At the HSE06 with spin-orbit coupling level, Cu2MgGeO4 in P2/c shows a theoretical band gap of 2.54 eV.
According to r2SCAN+U, Sm2LuMnO6 in No. 14 has a density of 7.99 g/cm³ and an energy above competing phases of 49 meV/atom.
According to HSE06, as a correction to r2SCAN+rVV10, Cr2TiO8(0 0 1) surface in No. 12 has an ionisation energy by HSE06 at the most stable face of 9.42 eV and an electron affinity by HSE06 of 6.68 eV.
According to r²SCAN, FeV3N4 in No. 187 has a volume of 8.5 Å³ per atom.
According to r2SCAN+rVV10, PbIn2O4 in No. 62 has a magnetic moment of 0.00 μB per atom.
According to r2SCAN+rVV10, K2W7S16 in Pc has a bulk modulus of 27 GPa.
At the r²SCAN level, ThPd3Au4 in No. 99 shows a magnetic moment of 0.00 μB per atom.
According to HSE06+D3, Ba8Sb2Se5 in No. 139 has a formation energy of -1.86 eV per atom.
According to r²SCAN, EuAl35ON35 in No. 156 (remark: the magnetic order is undecided) has a magnetic moment of 0.10 μB per atom.
At the r²SCAN level, SrCu4Al in No. 65 shows a volume of 16.4 Å³ per atom.
According to r²SCAN, ordered K0.25Na0.75MgH3 in No. 204 has a magnetic moment of 0.00 μB per atom.
According to r²SCAN, Li2CaC3 in I4/mmm has a formation energy of -0.19 eV per atom.